{"compound": "clean Ru(0001) surface", "system": "surface Ru atom (bonded to 9 Ru, and to Cl and W of the adsorbate; 0.1 Å above the adsorbate-free surface's top heavy atom; one of 2 alike) beside intact adsorbed WCl5, adsorbed at a surface density of 0.99 × 10¹⁴ per cm²", "method": "RPBE ΔSCF on r²SCAN+rVV10 geometries", "remark": "its lab check passed, but had no case like this; at best metastable, as a reacted form is lower", "core-level Ru 3d5/2 binding energy (from the Fermi level, calibrated to one measured line) [eV]": 279.80, "core-level Ru 3d5/2 binding-energy shift (relative to the substrate's own line) [eV]": -0.19}
{"compound": "clean RuAl(110) surface", "system": "surface Ru atom (bonded to 6 Al and 4 Ru, and to 2 Cl of the adsorbate; 0.1 Å above the adsorbate-free surface's top heavy atom) beside reacted Si2Cl6 (split into Cl3Si2 (on Ru) and 3 × Cl (on Al and Ru)), adsorbed at a surface density of 1.00 × 10¹⁴ per cm²", "method": "PBEsol ΔSCF on r²SCAN+rVV10 geometries", "remark": "its lab check passed, but had no case like this; its calibration, in a metal, may not carry over; other products may be lower", "core-level Ru 3d5/2 binding energy (from the Fermi level, calibrated to one measured line) [eV]": 278.98}